DFT results

PET-MAD (on structures that it relaxed, not DFT) predicts that the cubic PtSnSb(100) surface (P2₁3, #198) has a MLIP activation barrier E_a for H₂O dissociation from the gas phase at MLIP-optimized geometries of 0.36 eV and a MLIP activation barrier E_a for dissociation of adsorbed H₂O at MLIP-optimized geometries of 0.83 eV.
PET-MAD (on structures that it relaxed, not DFT) gives the orthorhombic Ni₂P(210) surface (Pnma, #62) a MLIP activation barrier E_a for H₂O dissociation from the gas phase at MLIP-optimized geometries of 0.83 eV and a MLIP activation barrier E_a for dissociation of adsorbed H₂O at MLIP-optimized geometries of 1.23 eV.
PET-MAD (on structures that it relaxed, not DFT) gives the (001) surface of Pt9Au (C2/m) a MLIP activation barrier E_a for H₂O dissociation from the gas phase at MLIP-optimized geometries of 0.17 eV and a MLIP activation barrier E_a for dissociation of adsorbed H₂O at MLIP-optimized geometries of 0.75 eV.
PET-MAD, on structures that it relaxed and DFT didn't predicts that the rhombohedral TiNbPt₈(0001) surface (R3̄m, #166) (remark: on (0001), nearest to Pt) has a MLIP activation barrier E_a for H₂O dissociation from the gas phase at MLIP-optimized geometries of 0.56 eV, a MLIP activation barrier E_a for dissociation of adsorbed H₂O at MLIP-optimized geometries of 0.96 eV, an E_TS for H₂O dissociation (relaxed and evaluated with an ML potential) of 0.56 eV and a H₂O dissociation final-state energy E_FS (adjacent fragments, ML potential energies and geometries) of 0.51 eV.